## interface between a-Al0.8Ca0.2O1.02N0.25 and GaN
r2SCAN with hybrid band edges results
remark: a learned potential made the glass; this method failed a lab check: barrier for electrons
electron injection barrier: 2.10 eV

## CoSi2/Si(100) stack, with interfacial B
r2SCAN results
interfacial energy γ: 1.34 J m⁻²